Simulation summary

AlRhI6 (C2, no. 5)
functional: rVV10
formation energy per atom: -0.83 eV/atom

TiCu3LiS4 (P-43m, no. 215)
functional: hybrid DFT (HSE06)
remark: without LO-TO splitting
highest Γ-point phonon frequency: 442 cm-1

Mo5Nb2Hf (I4/mmm, no. 139)
functional: LDA (VWN)
near-Fermi-level density of states (DOS, window half-width ≈ 0.2 eV): 0.706 states/eV per atom

AlB2-type HfB2 (P6/mmm), +1.5% uniaxial strain along [11-20]
functional: PET-OMAD-S (machine-learned potential)
lowest zone-center optical phonon frequency (negative if imaginary): 409.2 cm-1

MgScNO (P4/mmm), at 2.5 GPa
functional: DFT (PBEsol)
computed min. direct gap: 0.732 eV

YAu2Mg2 (I4/mmm), on the lattice of YAu2Al2
functional: hybrid DFT (HSE06)
near-Fermi-level density of states (DOS, window half-width ≈ 0.2 eV): 0.473 states/eV per atom

PbCaLi2Br6 (R3, no. 146)
functional: DFT (PBEsol)
⟨ε_∞⟩: 4.029
long-wavelength refractive index n_∞ averaged over polarisation directions: 2.007
linear birefringence (e-ray index minus o-ray index): -0.028

CuNi2Ta (Pmmm, no. 47)
functional: DFT (LDA)
near-Fermi-level density of states (DOS, window half-width ≈ 0.2 eV): 0.727 states/eV per atom
mean Fermi velocity ⟨v_F⟩: 3.554 10⁵ m/s